{"compound": "3C-SiC(001)-2x1, H-covered except at the site", "system": "reaction H(g) + CH3* → CH2* + H2(g) (abstraction by a radical) at a surface Si atom, a neighbouring Si bears H, 1.52 nm² cell", "method": "r²SCAN+rVV10", "remark": "not checked against measurements", "E_rxn (separated products vs. separated reactants) [eV]": -0.40, "energy of reaction from isolated reactants to adsorbed products, before any product desorbs [eV]": -0.44, "ΔE_des of the gaseous product [eV]": 0.04}
{"compound": "a 4-atom Mg cluster on bare InP(110)", "system": "lowest form found, unreacted with the surface", "method": "r²SCAN+rVV10", "remark": "this method missed its lab check; may include a change of the surface itself; the intact adatom is only metastable; a much lower form may have been missed; rests on an intact structure that is metastable against reacting with the surface; the flat form isn't level", "single-atom removal energy, referenced to an isolated adatom on the surface [eV]": -0.73}
{"compound": "rhombohedral barium metatitanate", "system": "Rh_Ba defect", "method": "r²SCAN", "remark": "this charge state isn't settled", "closest rhodium–oxygen distance, charge state +3 [Å]": 1.89, "Rh off-site displacement, q = +3 [Å]": 1.02}
{"compound": "m-hafnium(IV) oxide", "system": "Sr_Hf–V_O center, on the O site with 3 Hf neighbours at a mean 2.08 Å, net spin 0 μB at charge +2 and 1 μB at charge +1, in a metastable form at charge +1", "method": "DD-r²SCAN", "remark": "one charge is never the lowest (negative U); the host also self-traps holes; such values missed their lab check", "emission FWHM at 0 K for hole capture in charge state +1 [eV]": 0.53}
{"compound": "an extra In atom in amorphous NbN", "system": "relaxed from the largest voids, mean over sites", "method": "RPBE on r²SCAN geometries", "remark": "the same calculation in r2SCAN missed its lab check; a learned potential made the glass; other atoms move most in some hops; the glass settled further at some sites; single hops understate the barrier to diffusion", "energy barrier of the most facile single hop [eV]": 1.78}
{"compound": "Ta segregant at the N-terminated Rh(111)/TiN(111) coincidence interface", "system": "one solute atom per 1.00 nm², matched at 16:13 surface cells, rotated by 13.9°, TiN strained by -0.4% and -0.4%", "method": "GGA-PBEsol", "remark": "the same calculation in r2SCAN missed its lab check; an idealized interface, with no sites tried inside the TiN", "Rice-Wang ΔW_sep per solute, solute retained on the cleaved Rh surface (< 0 embrittling) [eV]": 0.90}
{"compound": "zinc-blende boron monophosphide", "space_group": "F-43m, no. 216", "system": "Ag_i defect", "method": "HSE06 + a hydrogenic model with r²SCAN's band mass", "remark": "a lower state may be missing; less sure for a partly filled d or f shell; this method missed its lab check", "(+/0) thermodynamic transition level above the valence band edge [eV]": 1.91, "(+/0) thermodynamic transition level below the conduction band edge [eV]": 0.06}
{"compound": "β-Si3N4(0001) substrate with reactive-site densities of 6.0 NH2/nm² and 6.0 NH/nm²", "system": "reaction N-BCl2* + NH3 → N-BCl(NH2)* + HCl (co-reactant's ligand exchange; following N-H* + BCl3 → N-BCl2* + HCl; the grafted B is bonded to one NH of the surface), 1.50 nm² cell", "method": "ωB97M-V//r²SCAN+rVV10", "remark": "r2SCAN+rVV10 missed its lab check on barriers", "forward activation energy, maximum minimum-to-transition-state rise [eV]": 0.43, "reverse activation barrier, largest minimum-to-saddle rise [eV]": 0.69}
{"compound": "amorphous SiOCN with 11% H (modelled as Si40O40N18C10H14)", "system": "reaction Si-N + HBr → Si-Br + H-N of one molecule with one Si-N bond, at one 1.75 Å bond picked for a low transition state and for a low product, with the attacked Si bonded to 2 O and 2 N, and the leaving N to 3 Si at angles of 125° and 126° to the bond", "method": "PBE0-D3(BJ) on r²SCAN+rVV10 geometries", "remark": "the same calculation in r2SCAN+rVV10 missed its lab check on reaction energies; the glass is a bond-switching model", "energy change on reaction, starting from the free gas and the gas-free glass (negative when favoured) [eV]": -1.03}
{"compound": "reaction NiCp(NO)* → Ni(cyclo[CCHCHCHCH])(NO)* + H* on Ni/Si-terminated NiSi(111) precovered with 7.8 Ni per nm²", "system": "1.16 nm² cell", "method": "rev-vdW-DF2", "remark": "this method missed its lab check on clean surfaces' barriers; it binds differently on the clean surface", "TS energy shift, covered minus clean surface, gas-referenced [eV]": -1.40}
{"compound": "one H2O molecule on free-standing graphene with a 16-atom hole (four rings, fused as in pyrene) whose 10 rim atoms each carry one F", "method": "rev-vdW-DF2 on r²SCAN+rVV10 geometries", "remark": "r2SCAN+rVV10 missed its lab check on the few such cases measured", "energy of physisorption (negative if energetically favourable) [eV]": -0.197}
{"compound": "Mo(acac)3 adsorbed on Mo(110) precovered with 3.4 C2H5 per nm²", "system": "1.75 nm² cell, acac: acetylacetonate", "method": "r²SCAN+rVV10//rev-vdW-DF2", "remark": "the same calculation in rev-vdW-DF2 missed its lab check on clean surfaces", "adsorption energy ΔE_ads (exothermic negative) [eV]": -4.05, "ΔΔE_ads vs. clean surface (positive = weaker binding) [eV]": 3.23}
{"compound": "non-crystalline Ga-Zn oxide of metal composition Ga:Zn = 1:1", "system": "O atom (bonded to 1 Ga and 2 Zn; 3.07 Å from the defect) at an O vacancy (charge +2; the missing O was bonded to 2 Ga and 1 Zn; nearest metals Zn at 1.6 Å, Ga at 2.2 Å, Ga at 2.6 Å, Zn at 3.2 Å and Ga at 3.3 Å)", "method": "HSE06 on r²SCAN geometries", "remark": "such values missed their lab check; a learned potential made the glass; includes a lasting rearrangement of the glass; the sign means little, as η is near 1", "¹⁷O quadrupole coupling constant (C_Q) [MHz]": -4.17}
{"compound": "interstitial H in the GeO2/Ge(110) interface region", "system": "4.8 Å into the amorphous GeO2 from interface 2, bonded to 1 O at charge +1, bonded to 1 O at charge -1, Fermi level at the VBM of Ge, against H2 molecules", "method": "HISS", "remark": "one site in one model; the H stays a proton, with its electrons on the stack's own atoms; its depth differs with its charge; not checked against measurements", "ΔHf (q = -1) [eV]": 2.02}
{"compound": "wurtzite GaN", "space_group": "P63mc", "system": "Fe on Ga's site next to interstitial Be, charge +1, spin 2, about Cs symmetry, nucleus: Ga with 4 N at 1.92 to 1.96 Å, 3.15 Å from the atom with the most spin, mean of 2 alike", "method": "r²SCAN on HSE06 geometries", "remark": "the isotropic part lacks core polarization; in a test radical the isotropic part was over 25% off the all-electron value", "⁶⁹Ga isotropic hyperfine coupling [MHz]": 12.9, "⁶⁹Ga anisotropic hyperfine parameter b (A∥ = a + 2b) [MHz]": 1.27}
{"compound": "clean Si0.75Ge0.25(001)-(2×1) surface of a layer commensurate with the silicon lattice (−1.0% in-plane strain)", "system": "reaction Pb (adatom) + Si (top layer) → Pb (top layer) + Si (adatom) (an adatom's exchange into the top layer), 2.36 nm² cell", "method": "transition-state theory on rev-vdW-DF2//r²SCAN+rVV10", "remark": "not checked against measurements; a structure isn't fully relaxed; one random arrangement of the alloy", "log₁₀ of the first-order rate constant for barrier crossing at 400 °C, in s⁻¹": 3.3, "log₁₀ of the first-order rate constant for barrier crossing at 600 °C, in s⁻¹": 5.5, "log₁₀ of the first-order rate constant for barrier crossing at 800 °C, in s⁻¹": 6.9, "log₁₀ of the first-order rate constant for barrier crossing at 1000 °C, in s⁻¹": 7.9}
{"compound": "amorphous SiO2 with 4.1 OH per nm²", "system": "band of the O-H stretch of weakly hydrogen-bonded OH bonded to Si (one mode per cell) at the reacting site before the step O-H* + O-Ru(C5H5)* → (O)2Ru* + CpH (earlier: RuCp2 binds at O-H and loses Cp as CpH), 1.5 nm² cell", "method": "rev-vdW-DF2", "remark": "not checked against measurements; one small patch, and a learned potential made the glass", "integrated IR absorption intensity per cell, polarised along the surface normal [km/mol]": 0.6}
{"compound": "initially bare Au(100), after adsorbing 23.8 F per nm²", "system": "removal of one surface atom as AuF2(g), 1.34 nm² cell", "method": "rev-vdW-DF2//r²SCAN+rVV10", "remark": "not checked against measurements; a rebuilt layer, which a real surface needn't reach; an upper bound", "removal energy at the easiest site found, with any ligands taken from the surface [eV]": 2.06}
{"compound": "missing O atom with 2 F atoms added, near the boundary of amorphous HfO2 on amorphous SiO2", "system": "2.7 Å into the amorphous HfO2 from interface 1", "method": "HISS", "remark": "one site in one model; a metastable level in HSE06; the glass itself may hold the carrier; includes a wider rearrangement of the stack; the same calculation in HSE06 missed its lab check", "defect level (+1/0) above EV of a-HfO2 [eV]": 0.27}
{"compound": "model 2 of the a-SiO2/a-InGaZnO4 interface with a nearby O vacancy and added S", "system": "0.4 Å into the amorphous SiO2 from interface 1", "method": "TASK", "remark": "one site in one model; the defect moves or rebonds away from this site; includes a wider rearrangement of the stack; the same calculation in HSE06 missed its lab check", "defect level (+2/0) above EV of a-InGaZnO4 [eV]": 0.28}
{"compound": "amorphous ZrSiO4 with one added Rh atom", "system": "charge +1, mean over cells", "method": "PBEsol on r²SCAN geometries", "remark": "not checked against measurements; a learned potential made the glass", "diffusion barrier for 10 Å of travel starting at the global-minimum site [eV]": 1.96}
{"compound": "elemental silicon-I", "system": "Au_Si–In_Si center, charge 0, spin 1, about C3v symmetry, nucleus: Si with 4 Si at 2.35 to 2.36 Å, 5.72 Å from the atom with the most spin, mean of 3 alike", "method": "PBEsol on HSE06 geometries", "remark": "the ground state is unsure", "spin density integrated over the atom's Voronoi cell [electrons]": 0.020}
{"compound": "amorphous In-Zn oxide (In:Zn = 2:1)", "system": "In atom (bonded to 5 O; 3.28 Å from the defect) at interstitial H (charge +1; as a hydroxyl; nearest metals Zn at 2.4 Å, In at 2.5 Å, Zn at 2.5 Å, In at 2.9 Å and Zn at 3.1 Å)", "method": "LAK on r²SCAN geometries", "remark": "such values missed their lab check, which had only other elements; a learned potential made the glass", "¹¹⁵In nuclear quadrupole coupling constant (C_Q) [MHz]": 148}
{"compound": "wurtzite AlN", "space_group": "P63mc", "system": "Y on Al's site next to a vacancy of N, charge +2, spin 1/2, about Cs symmetry, nucleus: Y with 4 N at 2.14 to 2.83 Å, part of the defect, 3.16 Å from the atom with the most spin", "method": "HSE", "remark": "the isotropic part lacks core polarization", "A_iso(⁸⁹Y) [MHz]": -94.5, "axial component b of the ⁸⁹Y hyperfine tensor (where A∥ = a + 2b) [MHz]": -12.4}
{"compound": "antiferrodistortive strontium titanium trioxide", "system": "Re_Ti defect, net spin 1 μB at charge +2 and 2 μB at charge +1", "method": "HISS", "remark": "depends on the cell's size; may include a distortion of the host itself", "generalised configuration coordinate offset ΔQ between the +2 and +1 charge states [amu^½ Å]": 1.49, "ΔR_max between charge states +2 and +1 [Å]": 0.09}
{"compound": "silicon dangling bond with back bonds to two oxygen atoms and one silicon atom near the interface of SiO2 with Si0.75Ge0.25(110) strained to match the silicon lattice", "system": "1.4 Å into the amorphous SiO2 from interface 1, total charge 0, reaction: Si-H + NH3 → Si-NH2 + H2", "method": "r²SCAN+rVV10", "remark": "one path at one site in one model; an end point may not be fully relaxed; more than one step, with one saddle converged; not checked against measurements", "activation energy of the forward reaction [eV]": 0.86, "reverse energy barrier [eV]": 0.89}
{"compound": "a shorted capacitor of polar (Pca21) ZrO2 (111) between Ru(0001) electrodes", "system": "6 cation planes thick, hcp Ru strained to fit the film, abrupt single-domain model, polarization counted from cubic fluorite, with 1/2 O removed for each outermost cation at its top interface, polarized toward the top interface", "method": "RPBE on r²SCAN+rVV10 geometries", "remark": "not checked against measurements; includes any change in the interface's reconstruction", "uncorrected reaction energy for oxygen loss from the stoichiometric interface, referred to O2 at 0 K [eV per O removed]": 3.02}
{"compound": "hydroxylated monoclinic ZrO2(001) surface (7.5 bridging OH/nm²)", "system": "Cl atom (in AlCl2; bonded to Al, and to Zr of the surface; accepting an H bond from O) of the adsorbed product of the step O-H* + AlCl3 → O-AlCl2* + HCl, coverage 0.93 per nm²", "method": "PBEsol ΔSCF on r²SCAN+rVV10 geometries", "remark": "not checked against measurements; the product may have lower forms", "Cl 2p3/2 binding energy minus that of Cl bonded to Al in gaseous AlCl3 [eV]": -2.85}
{"compound": "bixbyite In2O3", "space_group": "Ia-3", "system": "Mg on In's site next to Mg on In's site, charge -1, spin 1/2, on the In site with 6 O at a mean 2.18 Å and the In site with 6 O at a mean 2.19 Å, about C1 symmetry, nucleus: O with 3 In at 2.14 to 2.20 Å and 1 Mg at 2.18 Å, 2.8 Å from the atom with the most spin", "method": "HSE", "remark": "this charge is never the stable one", "p-projected spin magnetization within the atom's PAW sphere [electrons]": 0.036}
{"compound": "hexagonal La2O3", "space_group": "P-3m1", "system": "N on O's site next to Y on La's site, charge 0, spin 1/2, on the O site with 6 La at a mean 2.73 Å, about Cs symmetry, nucleus: La with 6 O at 2.36 to 2.76 Å and 1 N at 2.77 Å, 2.77 Å from the atom with the most spin, mean of 2 alike", "method": "DD-PBE0 on HSE06 geometries", "remark": "the isotropic part lacks core polarization", "¹³⁹La Fermi contact hyperfine coupling [MHz]": 10.7, "axial component T of the ¹³⁹La A-tensor (A∥ = a_iso + 2T) [MHz]": 11.3}
{"compound": "clean TiN(100) surface", "system": "one impact of a neutral 35 eV Ar atom, incident along the normal, aimed at a point 0.1 Å from the highest Ti atom, on a line that passes 0.10 Å from Ti 0.2 Å below the top and 0.10 Å from N 2.2 Å below the top, slab at 0 K, at the moment of the greatest force on the projectile", "method": "r²SCAN", "remark": "not checked against measurements; one trajectory, not a mean", "potential energy with respect to the substrate at rest and the projectile at infinite separation [eV]": 21.49}
{"compound": "gaseous AlCl2(hmds)", "system": "name: (bis(trimethylsilyl)amido)dichloroaluminium", "method": "PBE0-D3(BJ)//ωB97X-D3(BJ)", "vertical ionization potential [eV]": 8.75}